Calculated properties

(33-1)-oriented CdMg2Te3 surface [Cc], CdMg2Te3-terminated, with CdMg2Te3 beneath, from the bulk band edges by r2SCAN+rVV10 → CBM depth below vacuum 3.55 eV
(101)-oriented Ba8Al10O41B12 surface [P-1], terminated by 2 Al (out of Al2O3B3), with 2 O (out of O3B), 2 O, OB (out of O3B), O3B3 (out of Al2O3B3) and O beneath, from the bulk band edges by DFT-HSE06 → CBM depth below vacuum 1.75 eV